First-principles data

With HSE06 on r2SCAN+rVV10 geometries, we obtain for P21/c-phase Hf<sub>0.5</sub>Zr<sub>0.5</sub>O<sub>2</sub> with 3.12% of the cation sites taken by Ga and 1.56% of the anion sites taken by F (relaxed lattice parameters and positions (zero stress), one Zr<sub>16</sub>Hf<sub>15</sub>GaO<sub>63</sub>F SQS, no configurational averaging) (remark: not checked against measurements) an E − E_Pca2_1 of -65.6 meV per formula unit.